Simulation summary

formula & case & theory & remark & mean length of the stretching bonds [Å] \\
\hline
amorphous SiO2 surface with 4.1 OH groups per nm² & band of the Si-O stretch of OH bonded to Hf and Si (one mode per cell) at the reacting site before the step O-H* + O-HfBr3* → (O)2HfBr2* + HBr (earlier: HfBr4 binds at O-H and loses Br as HBr), 1.5 nm² cell & GGA-PBEsol & one small patch, and a learned potential made the glass & 1.688 \\